DFT results

Calculations on C on O's site next to Mg on Hf's site in monoclinic HfO2 in P21/c (charge +1, at a 3-fold site of O, C1 symmetry, atom: the defect's C, with 2 O, 1 Mg and 2 Hf as neighbours) with r2SCAN yield an ω_E (stiffest axis, all other atoms clamped) of 852 1/cm, a middle principal Einstein frequency of the atom with the rest of the lattice held fixed of 618 1/cm and an Einstein wavenumber along the softest principal axis (all other atoms fixed) of 567 1/cm.
With optB88-vdW//rev-vdW-DF2, we obtain for the surface reaction Al(CH₃)Cl_ads → Al(CH₃)_ads + Cl_ads on single-crystal W(110) (remark: this method puts whole depositions too far uphill; a bond is so stretched that an adsorbate may be little more than its pieces) a reaction energy with each species adsorbed separately of -0.35 eV.
Calculations on an O atom (of a hydroxyl; neighbours Zn at 2.03 Å (which has 4 O), Zn at 2.09 Å (4 O), In at 2.15 Å (5 O); H at 0.980 Å; 0.98 Å from the defect) at interstitial H (charge +1; as a hydroxyl; nearest metals Zn at 2.4 Å, In at 2.5 Å, Zn at 2.8 Å, Zn at 2.9 Å and Ga at 3.2 Å) in low-density amorphous InGaZnO₄ (4.75 g/cm³) (1 eV broadening, energies calibrated against the measured ZnO peak) with r²SCAN with a full core hole (remark: not checked against measurements; a learned potential made the glass; includes a lasting rearrangement of the glass) yield an O K-edge XANES peak height (absolute cross section, peak 1 of 2) of 0.96 Mb and a X-ray absorption cross-section σ at the 2nd of 2 O K-edge peaks of 1.35 Mb.
With r2SCAN, we obtain for an interstitial C atom (Cᵢ) in aluminium nitride (charge +4, C3v symmetry, local vibrational mode: the highest of 2, 2-fold degenerate) a mode frequency (harmonic) of 1244 1/cm, a harmonic vibrational frequency ω calculated with the smaller number of displacements used for comparing DFT functionals of 1246 1/cm and a harmonic vibrational wavenumber after ¹²C → ¹³C isotopic substitution of the defect's C of 1210 1/cm.
With a collision-limit estimate on CCSD(T)//PBE0-D3(BJ), we obtain for the gas-phase reaction Cr(vtms)(CO)5 → Cr(vtms)(CO)4 + CO (vtms: vinyltrimethylsilane) (remark: not checked against measurements; the program warned about an electronic state) an upper limit of log10 k∞ (k∞ in s⁻¹) at 200 °C of 4.3, an upper limit of log10 k∞ (k∞ in s⁻¹) at 300 °C of 6.6 and an upper limit of log10 k∞ (k∞ in s⁻¹) at 400 °C of 8.3.
Calculations on the reaction Ru(tmm)(CO)3 → Ru(tmm)(CO)2* + CO (Ru(tmm)(CO)3 = tricarbonyl(trimethylenemethane)ruthenium) at a full inhibitor layer of acetic acid (bound by AcOH + OH* → C2H3O2* + H2O; 3.4 per nm²), less one molecule per cell, on amorphous SiO2 with 4.1 OH per nm² (1.45 nm² cell, gas at 10 Pa) with transition-state theory on ωB97M-V//r²SCAN+rVV10 (remark: not checked against measurements; one patch of a glass that a learned potential made; the slab has a lower form; with estimated vibrations) yield a log10 of the first-order rate constant for reaction of the adsorbed species, in s⁻¹, at 250 °C of -3.7.
Calculations on the vacancy-mediated jump of one Mg solute atom into an adjacent vacant Ru site in elemental ruthenium in No. 194 (jump vector (0.33, 0.67, 0.5) in fractional coordinates, jump length 2.64 Å) with LAK + a wind-force scattering model (remark: the same calculation in r2SCAN missed its lab check; its sign is often wrong in transition metals) yield a wind effective charge–resistivity product K for current along the hop direction (negative if the atom is pushed with the electrons) of 41 micro-ohm cm.
With r2SCAN, we obtain for an O atom (bonded to 4 Zn; 2.96 Å from the defect) at an O vacancy (charge 0; the missing O was bonded to 2 In and 1 Zn; nearest metals In at 1.7 Å, Zn at 1.7 Å, In at 1.8 Å, Zn at 3.4 Å and Zn at 3.5 Å) in amorphous In-Zn oxide (In:Zn = 1:1) (remark: such values missed their lab check; a learned potential made the glass) a C_Q(¹⁷O) of -1.12 MHz and an EFG tensor asymmetry of 0.84.
With ωB97M-V//ωB97X-D3(BJ), we obtain for the CO⁺ + InBr₃ + 2e⁻ fragmentation channel of gas-phase InBr₃(CO) under electron impact (remark: not checked against measurements) a thermodynamic threshold energy at 0 K of 14.51 eV.
With rev-vdW-DF2, we obtain for Cu replacing one Ni atom at a depth of 3.8 Å in Ni-terminated δ-Ni₂Si(100) (b < a < c setting) (remark: this method missed its lab check on pure metals; the clean slab may be magnetic) a ΔE for host + Cu(s) → host with Cu replacing one Ni + Ni(s, ferromagnetic) of 0.83 eV.
Calculations on an O-site vacancy adjacent to N incorporated on the O sublattice (V(O)–N(O)) in β-gallia in No. 12 (charge 0, spin 1/2, on the O site with 3 Ga at a mean 1.91 Å and the O site with 4 Ga at a mean 2.01 Å, about Cs symmetry, nucleus: O with 3 Ga at 1.84 to 1.96 Å, 3.52 Å from the atom with the most spin, mean of 2 alike) with HSE06 (remark: this charge is never the stable one) yield a ¹⁷O A_iso of -12.3 MHz, an axial component of the ¹⁷O hyperfine tensor, (A∥ − A_iso)/2 of -1.77 MHz, a ¹⁷O quadrupole coupling constant of 5.92 MHz, an asymmetry parameter of the electric-field-gradient (EFG) tensor of 0.32, a net unpaired spin inside the atomic Voronoi polyhedron of 0.015 electrons and a spin-up minus spin-down s occupation in the atom's PAW sphere of 0.001 electrons.
With transition-state theory on r²SCAN-D4//PBE0-D3(BJ), we obtain for the gas-phase reaction Si3H8 + HF → SiH2(SiH3)F + SiH4 (remark: not checked against measurements; the barrier from the reactants' complex may be much higher) a lg(k′/s⁻¹) at 200 °C and 100 Pa coreactant partial pressure, pseudo-first-order of -11.3, a lg(k′/s⁻¹) at 300 °C and 100 Pa coreactant partial pressure, pseudo-first-order of -8.7 and a lg(k′/s⁻¹) at 400 °C and 100 Pa coreactant partial pressure, pseudo-first-order of -7.0.
With r²SCAN+rVV10 on rescaled PBEsol geometries, we obtain for the (223) surface of Al3Sc (L12 structure, unreconstructed, vicinal to (111), second lowest-energy edge termination in PBEsol at midway chemical potentials, whose least coordinated atom is Al with 7 neighbours, with 0.33 fewer Sc atoms per period than the crystal and its terraces would have) (remark: not checked against measurements) a work function φ of 4.2 eV.
Calculations on perovskite SrTiO₃:Al,Ta (1 Al_Ti + 1 Ta_Ti per 8 f.u.) (most stable of the arrangements considered, mechanically free, symmetry Pm) with r²SCAN+rVV10 (remark: not checked against measurements) yield a VBM O fraction of 0.97 and a Ti-projected weight of the conduction band edge of 0.94.
With PBE0-D3(BJ)/SMD//B3LYP-D4, we obtain for the aqueous-phase reaction of two molecules of HF with the Si model cluster Si(SiH₃)F₂-SiH₃ that breaks the Si–Si bond (associative reaction path, 1 M etchant as a preformed complex, 3 added explicit waters) (remark: this method missed its lab check) an activation free energy at 25 °C (largest rise from the reactants or any earlier minimum) of 92.9 kJ mol⁻¹ and a log10 of the per-bond transition state theory rate in s⁻¹ at 25 °C with 1 M preformed etchant complex of -3.5.
Calculations on the reaction Ge2H6(g) → Ge2H5* + H* (dissociative adsorption) at the two atoms of one dimer (bare Ge and bare Ge) on clean Ge(001)-2×1 (2.56 nm² cell) with RPBE//r²SCAN+rVV10 (remark: r2SCAN+rVV10 missed its lab check on barriers) yield a forward reaction barrier from the adsorbed state of 0.57 eV, an E_TS relative to separated reactants of 0.76 eV, a backward reaction barrier of 1.65 eV and a max(E_j − E_i) over all states i and later states j of the reaction path of 0.76 eV.
Calculations on a surface Ni atom (bonded to 5 Si, and to Ga of the adsorbate; 0.1 Å below the adsorbate-free surface's top heavy atom) beside intact adsorbed GaEt3 on bare NiSi(010), in the setting Pnma, whose b is the shortest axis (coverage 0.89 per nm²) with r²SCAN ΔSCF on r²SCAN+rVV10 geometries (remark: its lab check passed, but had no case like this; the thin slab distorts; the surface is metastable, as it has a lower form; partly dissociated, with a bond stretched by over 18%; its calibration, in a metal, may not carry over; at best metastable, as a reacted form is lower) yield a Ni 2p3/2 binding energy (referenced to the Fermi level, calibrated to one measured line) of 853.16 eV.
Calculations on MeSO3H adsorbed on bare α-MoO3(010) (coverage 0.77 per nm², intact) with rev-vdW-DF2//r²SCAN+rVV10 (remark: not checked against measurements) yield an adsorption energy E_ads (negative = exothermic) of -0.45 eV.
Calculations on a regular Ga-O bond near the interface of Al2O3 on Ga-terminated GaAs(001) (0.6 Å into the amorphous Al2O3 from interface 1, the upper cation-terminated (001) face of GaAs against Al2O3, total charge 0, reaction: Ga-O + H2 → Ga-H + H-O) with HSE06 (remark: one path at one site in one model; not checked against measurements) yield an energy change from the isolated neutral site and gaseous H₂ to the initial state of 0.64 eV, an energy of the transition state with respect to the neutral site plus free H₂ of 1.58 eV and a relative energy of the final state (zero: separated neutral site and H₂ gas molecule) of 1.08 eV.
Calculations on SrNi2Ge in P63/mmc (averaged over orientations, single crystal with fully diffuse surfaces) with r²SCAN + spin-orbit coupling + a Boltzmann size-effect model (remark: not checked against measurements; its bulk resistivity comes from a calculation that missed its lab check) yield a ρ_film (5 nm, 295 K) of 85.3 micro-ohm cm, a ρ_film (10 nm, 295 K) of 61.6 micro-ohm cm, a ρ_film (20 nm, 295 K) of 49.0 micro-ohm cm and a ρ_film (50 nm, 295 K) of 41.7 micro-ohm cm.
With ωB97M-V/SMD//B3LYP-D4, we obtain for Ge-Ge bond oxidation by HO₂⁻ in water (Ge cluster model Ge(GeH₃)₂F-GeH₃) (3 extra explicit H2O, [etchant] = 1 M, multistep oxidation pathway) (remark: this method missed its lab check; no saddle was found, so a constrained structure stands in for it) an electronic energy ΔE of the first TS (formation of the germanium-oxygen bond) with the isolated reactants as zero of -34.2 kJ mol⁻¹.
Calculations on cleavage of bromine from surface-bound AlBrCl₂, with AlCl₂ and Br both staying adsorbed, on Al₃Ti(110) terminated by aluminum with harmonic transition-state theory on r²SCAN+rVV10//rev-vdW-DF2 (remark: the same calculation in rev-vdW-DF2 missed its lab check on barriers) yield a log10 of the forward rate coefficient in s⁻¹ at 200 °C of 10.7, a log10 of the forward rate coefficient in s⁻¹ at 300 °C of 11.0, a log10 of the forward rate coefficient in s⁻¹ at 400 °C of 11.3, a log10 of the reverse rate constant in s⁻¹ at 300 °C, per site at unit coverages of 11.7 and a log10 of the fraction of gas-phase collisions with the surface that lead to reaction at 300 °C of 0.0.
Calculations on the 18 Zn atoms in amorphous mixed oxide of indium, gallium and zinc in the atomic proportions 1:2:1 (no defects, quench #1) with r2SCAN (remark: not checked against measurements; a learned potential made the glass) yield an initial-state Zn 1s core-electron binding energy (CEBE) relative to the mean of all Zn atoms, averaged across the 12 with bonds to 4 O of 0.03 eV and an initial-state Zn 1s core-electron binding energy (CEBE) relative to the mean of all Zn atoms, averaged across the 6 with bonds to 5 O of -0.07 eV.
With r2SCAN, we obtain for the γ-line for a rigid shift of 1/2[11̄0] on the (111) plane of indium monoarsenide in No. 216 (shuffle-set slip, 10×10²⁰ valence-band holes per cubic centimeter) (remark: not checked against measurements) a γ_usf, relaxed parallel as well as perpendicular to the slip plane of 750 mJ/m² and a fractional slip displacement at the energy maximum, with lateral as well as normal relaxation of 0.5.